At the PBE level, rhombohedral GaIn2YO6 (R3) (uniaxial [1-100] strain of +2%, laterally clamped) (remark: doubtful) shows a hole mass (harmonic mean over directions) of 1.915 m_e.
At the PET-OMAD-S (machine-learned potential) level, rhombohedral In3BiO6 (R3) (uniaxial strain ε = +2% along [11-20]) shows an energy relative to the unstrained cell of 2.468 meV/atom and a uniaxial stress, positive in tension of 2.977 GPa.
At the PBE level, PtNi3GeSi3 (Pm) (+1% uniaxial strain along [100]) shows a density of states within about 0.2 eV of the Fermi level of 0.312 states/eV per atom.
At the PBEsol level, monoclinic Ni3Pt5Ge2Si6 (Pm) (uniaxial strain ε = +2.4% along [100]) shows a density of states within about 0.4 eV of the Fermi level of 0.277 states/eV per atom.